DFT results

transition-state theory on r2SCAN+rVV10 run on Si0.5Ge0.5(100)-(2×1), with one F on each dimer atom, etch step (*Ge)2(*GeF)SiF + HF(g) → (*Ge)2SiF2 + *GeHF (HF breaking the Si-Ge dimer bond), at a site where one Si atom starts bonded to F at 1.59, Ge at 2.38, Ge at 2.39, Ge at 2.46 Å, 1.22 nm² cell (remark: this method missed its lab check on barriers; one random arrangement of the alloy) finished: log10 of the rate per empty site in s⁻¹ for gas-phase reactant at 1 Torr crossing the barrier at 25 °C = -11.4, log10 of the rate per empty site in s⁻¹ for gas-phase reactant at 1 Torr crossing the barrier at 250 °C = -5.2, log10 of the rate per empty site in s⁻¹ for gas-phase reactant at 1 Torr crossing the barrier at 600 °C = -1.8, log10 of the rate coefficient in s⁻¹ for crossing the activation barrier from the adsorbed state, 25 °C = -8.5, log10 of the rate coefficient in s⁻¹ for crossing the activation barrier from the adsorbed state, 250 °C = 0.7, log10 of the rate coefficient in s⁻¹ for crossing the activation barrier from the adsorbed state, 600 °C = 5.7
transition-state theory on RPBE//r2SCAN+rVV10 run on H/Ge(111) at a coverage of one H on every top-layer Ge atom, etch step (*Ge)3GeH + CF2(g) → (*Ge)2GeH-CF2-*Ge (CF2 inserting into the Ge-Ge back bond), 1.25 nm² supercell (remark: r2SCAN+rVV10 missed its lab check on barriers) finished: log10 reaction rate (s⁻¹ per free site, from gas, 1 Torr, 25 °C) = -16.1, log10 reaction rate (s⁻¹ per free site, from gas, 1 Torr, 250 °C) = -8.7, log10 reaction rate (s⁻¹ per free site, from gas, 1 Torr, 600 °C) = -4.5
transition-state theory on ωB97M-V//r2SCAN+rVV10 run on α-quartz SiO₂(0001) with 9.7 OH per nm², all in geminal Si(OH)2 pairs, etch step (*O)2Si(OH)2 + HCl(g) → (*O)SiCl(OH)2 + *OH (HCl breaking the Si-O back bond), surface unit cell of 1.44 nm² (remark: r2SCAN+rVV10 missed its lab check on barriers) finished: log10 of the rate per empty site in s⁻¹ for gas-phase reactant at 1 Torr crossing the barrier at 25 °C = -24.5, log10 of the rate per empty site in s⁻¹ for gas-phase reactant at 1 Torr crossing the barrier at 250 °C = -13.1, log10 of the rate per empty site in s⁻¹ for gas-phase reactant at 1 Torr crossing the barrier at 600 °C = -6.9, log10 of the rate coefficient in s⁻¹ for crossing the activation barrier from the adsorbed state, 25 °C = -18.9, log10 of the rate coefficient in s⁻¹ for crossing the activation barrier from the adsorbed state, 250 °C = -5.9
transition-state theory on rev-vdW-DF2//r2SCAN+rVV10 run on mono-H-terminated Si(100)-(2×1) (one H bonded to each dimer atom), etch step H2O2(g) → H2O (near the surface, with no covalent bond to it) + O (on its neighbour Si and a further Si), with the surface's Si-Si parted (the first reaction of H2O2 near the Ge-Si back bond of (*Si)2(*SiH)GeH; Ge in place of the reacting Si atom), surface unit cell of 1.18 nm² (remark: r2SCAN+rVV10 missed its lab check on barriers; another bond may react more easily) finished: log10 of the rate per empty site in s⁻¹ for gas-phase reactant at 1 Torr crossing the barrier at 25 °C = -3.4, log10 of the rate per empty site in s⁻¹ for gas-phase reactant at 1 Torr crossing the barrier at 250 °C = -1.0, log10 of the rate per empty site in s⁻¹ for gas-phase reactant at 1 Torr crossing the barrier at 600 °C = 0.5, log10 of the rate coefficient in s⁻¹ for crossing the activation barrier from the adsorbed state, 25 °C = 2.8, log10 of the rate coefficient in s⁻¹ for crossing the activation barrier from the adsorbed state, 250 °C = 6.7, log10 of the rate coefficient in s⁻¹ for crossing the activation barrier from the adsorbed state, 600 °C = 8.8
transition-state theory on RPBE//r2SCAN+rVV10 run on bare AlN(10-10), etch step *NH + HCl(g) → Cl (on 1 Al) + *NH-H (HCl splitting its H-Cl bond; once the site has reacted with 1 HCl), 0.93 nm² cell (remark: not checked against measurements) finished: log10 reaction rate (s⁻¹ per free site, from gas, 1 Torr, 600 °C) = 1.8, log₁₀[k(25 °C)/s⁻¹] for reaction from the adsorbed complex = 7.0
transition-state theory on ωB97M-V//r2SCAN+rVV10 run on amorphous InGaZnO₄ surface bearing 6.9 OH groups per nm², reaction O-AlCl2* + H2O → O-AlCl(OH)* + HCl (co-reactant's ligand exchange; following O-H* + AlCl3 → O-AlCl2* + HCl; the grafted Al is bonded to one O and one OH of the surface), surface cell area 1.16 nm² (remark: r2SCAN+rVV10 missed its lab check on barriers; a higher saddle may lie on the way; one patch of a glass that a learned potential made; the barrier may be largely the molecule's release from another site; the products lie above the transition state) finished: base-10 logarithm of the per-site rate (s⁻¹, per free site) of barrier crossing from the gas at 1 Torr and 200 °C = 1.2, base-10 logarithm of the per-site rate (s⁻¹, per free site) of barrier crossing from the gas at 1 Torr and 300 °C = 1.3, base-10 logarithm of the per-site rate (s⁻¹, per free site) of barrier crossing from the gas at 1 Torr and 400 °C = 1.4, lg(k/s⁻¹), adsorbed state → TS, at 100 °C = 0.4, lg(k/s⁻¹), adsorbed state → TS, at 200 °C = 2.9, lg(k/s⁻¹), adsorbed state → TS, at 300 °C = 4.6
transition-state theory on r2SCAN+rVV10 run on clean β-Si₃N₄(0001) surface, etch step CF4(g) → CF2 (on 1 N) + 2 F (each on 1 Si) (CF4 breaking its C-F bond), surface unit cell of 1.50 nm² (remark: not checked against measurements; the surface is metastable, as it has a lower form) finished: log10 of the rate per empty site in s⁻¹ for gas-phase reactant at 1 Torr crossing the barrier at 25 °C = 0.5, log10 of the rate per empty site in s⁻¹ for gas-phase reactant at 1 Torr crossing the barrier at 250 °C = 1.5, log10 of the rate per empty site in s⁻¹ for gas-phase reactant at 1 Torr crossing the barrier at 600 °C = 2.3, log10 of the rate coefficient in s⁻¹ for crossing the activation barrier from the adsorbed state, 25 °C = 5.1, log10 of the rate coefficient in s⁻¹ for crossing the activation barrier from the adsorbed state, 250 °C = 8.7, log10 of the rate coefficient in s⁻¹ for crossing the activation barrier from the adsorbed state, 600 °C = 10.6
transition-state theory on HSE06-D3(BJ)//r2SCAN+rVV10 run on InF₃(01-12) facet, ligand transfer F* + HCl → Cl* + HF, which hands Cl to a top In atom (originally bonded to 6 F), surface unit cell of 1.17 nm² (remark: r2SCAN+rVV10 missed its lab check on barriers) finished: log10 of the rate per empty site in s⁻¹ for gas-phase reactant at 1 Torr crossing the barrier at 250 °C = 4.8, log10 of the rate per empty site in s⁻¹ for gas-phase reactant at 1 Torr crossing the barrier at 350 °C = 4.5, log10 of the rate coefficient in s⁻¹ for crossing the activation barrier from the adsorbed state, 150 °C = 11.8, log10 of the rate coefficient in s⁻¹ for crossing the activation barrier from the adsorbed state, 250 °C = 11.9, log10 of the rate coefficient in s⁻¹ for crossing the activation barrier from the adsorbed state, 350 °C = 12.0
transition-state theory on RPBE//r2SCAN+rVV10 run on otherwise clean InP(001) with the (2×4) mixed-dimer reconstruction, reaction AsH3(g) + CH3* → AsH2* + CH4(g) (exchange with a surface group; the molecule's H atom bonds to the surface group's C atom, and the rest of the molecule stays on the surface) at a surface In atom, with an H-terminated P neighbour, 2.77 nm² supercell (remark: not checked against measurements) finished: base-10 logarithm of the per-site rate (s⁻¹, per free site) of barrier crossing from the gas at 1 Torr and 400 °C = -10.4, base-10 logarithm of the per-site rate (s⁻¹, per free site) of barrier crossing from the gas at 1 Torr and 550 °C = -8.1, base-10 logarithm of the per-site rate (s⁻¹, per free site) of barrier crossing from the gas at 1 Torr and 700 °C = -6.5
transition-state theory on ωB97M-V//r2SCAN+rVV10 run on stepped 4H-SiC(0001) surface with bilayer steps, H-terminated except at the reaction site, reaction C2H4(g) → C2H4* (addition to dangling bonds; one C atom bonds to the bare site) at a bare C atom at a step's edge, with an H-terminated C neighbour, 2.62 nm² supercell (remark: r2SCAN+rVV10 missed its lab check on barriers) finished: base-10 logarithm of the per-site rate (s⁻¹, per free site) of barrier crossing from the gas at 1 Torr and 1100 °C = 1.5, base-10 logarithm of the per-site rate (s⁻¹, per free site) of barrier crossing from the gas at 1 Torr and 1350 °C = 1.7, base-10 logarithm of the per-site rate (s⁻¹, per free site) of barrier crossing from the gas at 1 Torr and 1600 °C = 1.9